First-principles data

Sn3PbSe4 (Pm-3m, no. 221), neutral Se vacancy (next to 6 Sn), supercell of 32 atoms / PBEsol / average outward displacement of the defect's nearest neighbors -0.085 Å / maximum host-atom displacement 0.085 Å
WMoS3Se (P3m1, no. 156), neutral S vacancy (site 2 of 6), supercell of 36 atoms / PBE+D3(BJ) / average outward displacement of the defect's nearest neighbors -0.049 Å / maximum host-atom displacement 0.050 Å
CuPt-type In0.5Ga0.5As, neutral In vacancy, supercell of 28 atoms / PBEsol / average outward displacement of the defect's nearest neighbors -0.432 Å / maximum host-atom displacement 0.511 Å
ordered InP0.8As0.2 (Cm, no. 8), neutral As-on-In antisite (site 2 of 5), supercell of 30 atoms / PBEsol / average outward displacement of the defect's nearest neighbors -0.013 Å / maximum host-atom displacement 0.033 Å
Ge3SiO8 (P2/m), neutral Ge vacancy (site 2 of 2), 48-atom cell / PBE / average outward displacement of the defect's nearest neighbors 0.060 Å / maximum host-atom displacement 0.080 Å
Ti3GeO8 (P2/m, no. 10), neutral O vacancy (site 4 of 4), supercell of 48 atoms / PBE / average outward displacement of the defect's nearest neighbors 0.270 Å / maximum host-atom displacement 0.272 Å
CuAu-ordered InAlAs2 (P-4m2), neutral Al vacancy, under -2.4% of biaxial strain in the (001) plane, 32-atom cell / PBEsol / average outward displacement of the defect's nearest neighbors -0.368 Å / maximum host-atom displacement 0.370 Å
PtS (P42/mmc), neutral Pt vacancy, under -0.75% of biaxial strain in the (001) plane, 32-atom cell / PBEsol / average outward displacement of the defect's nearest neighbors -0.021 Å / maximum host-atom displacement 0.179 Å
TiPt7Si8 (Pm, no. 6), neutral Ti-on-Pt antisite (site 3 of 7), supercell of 32 atoms / r2SCAN / average outward displacement of the defect's nearest neighbors 0.002 Å / maximum host-atom displacement 0.127 Å
LuScSi2O7 (C2, no. 5), neutral O vacancy (site 3 of 4), supercell of 33 atoms / r2SCAN / average outward displacement of the defect's nearest neighbors -0.294 Å / maximum host-atom displacement 0.307 Å
Ta2W2GeSi7 (Cm, no. 8), neutral Si vacancy (site 4 of 7), supercell of 36 atoms / r2SCAN / average outward displacement of the defect's nearest neighbors -0.009 Å / maximum host-atom displacement 0.179 Å
ordered Hf0.5Ti0.5O2 (Cm, no. 8), neutral Hf vacancy (site 2 of 2), supercell of 36 atoms / PBE / average outward displacement of the defect's nearest neighbors 0.101 Å / maximum host-atom displacement 0.370 Å